DFT results

Formula  Space group  System  Theory  Remark  Result
MgZnO2  Pmc21  Ru on Zn's site, an ordered alloy  DFT-r2SCAN  this charge state isn't settled  Bader charge of the Ru atom (defect charge +1) 1.38 e
tetragonal perovskite barium titanium oxide  -  ruthenium on the barium site  DFT-r2SCAN  the perfect host is probably unstable at 0 K; this charge state isn't settled  Bader charge of the Ru atom (defect charge +6) 2.14 e